{"formula": "dangling bond of N3≡Ga• type near the SiO₂ interface with both polar faces of GaN", "case": "0.7 Å into the GaN from interface 1, the Ga face, (0001), of GaN against SiO2, total charge 0, reaction: among the atoms of Ga• + HF, a step that breaks Ga-O, Ga-F, Ga-O and O-H and forms Ga-F and H-H", "xc": "hybrid DFT (HSE06)", "remark": "one path at one site in one model; a more direct path may be much lower; an end point may not be fully relaxed; may include a change elsewhere in the stack; more than one step, with one saddle converged; not checked against measurements", "transition-state energy relative to the isolated neutral dangling bond and gas-phase HF [eV]": 0.36}